According to r²SCAN+rVV10, the band of the O-H stretch of OH bonded to Si (one mode per cell) at the reacting site after the step O-HfCl3* + MeNH2 → O-HfCl2(NHMe)* + HCl (earlier: HfCl4 binds at O-H and loses Cl as HCl) on hydroxylated α-cristobalite SiO2(101) (single silanols, 4.9 OH/nm²) (cell area 1.6 nm²) (remark: the product may have lower forms) has a mean bond distance of the stretching bonds of 0.961 angstrom and an axial component of the bond's Cartesian interatomic force constant of 50.1 eV/Å².

According to r²SCAN+rVV10, the band of the free N-H stretch of hydrogen-bonded NH2 bonded to Hf and Si (the higher in wavenumber of 2 such; one mode per cell) at the reacting site after the step N-HfCl(NH2)2* + NH3 → N-Hf(NH2)3* + HCl (earlier: HfCl4 binds at N-H and loses Cl as HCl, then NH3 replaces the grafted group's Cl with NH2, releasing HCl (twice)) on β-Si3N4(0001) with 6.0 NH2 and 6.0 NH per nm² (1.5 nm² cell) (remark: the product may have lower forms) has a mean bond distance of the stretching bonds of 1.011 angstrom and an axial component of the bond's Cartesian interatomic force constant of 41.7 eV/Å².